Simulation summary

* B3 beryllium sulfide, +1% axial strain in the [001] direction: PBEsol (remark: without LO-TO splitting) highest zone-center phonon 575 cm-1
* GaAl6P7 (#160): r2SCAN (remark: without LO-TO splitting) highest zone-center phonon 490 cm-1
* NaMoTl2F6 (Fm-3m): HISS (remark: without LO-TO splitting) highest zone-center phonon 539 cm-1
* Ba2CuAuO4 (#123), -3% (100) biaxial strain: r2SCAN (remark: without LO-TO splitting) highest zone-center phonon 659 cm-1
* Mg3AlGaSe6 (#160): rVV10 (remark: without LO-TO splitting) highest zone-center phonon 344 cm-1
* CuAl (#221): PET-OMat-S (machine-learned potential) (remark: without LO-TO splitting) highest zone-center phonon 247 cm-1
* Cd2HgO3 (#166): r2SCAN (remark: without LO-TO splitting) highest zone-center phonon 659 cm-1
* Rb2PdF5 (#123): HSE06 (remark: without LO-TO splitting) highest zone-center phonon 541 cm-1
* GaSb3As4 (P-3m1): HSE06 (remark: without LO-TO splitting) highest zone-center phonon 194 cm-1
* ordered CdSe0.6Te0.4 (#160), +0.75% axial strain in the [0001] direction: PBEsol (remark: without LO-TO splitting) highest zone-center phonon 189 cm-1
* NbCu2 (I4/mmm): HSE06 (remark: without LO-TO splitting) highest zone-center phonon 214 cm-1
* ordered Cd0.75Zn0.25S0.75Te0.25 (#6): r2SCAN (remark: without LO-TO splitting) highest zone-center phonon 297 cm-1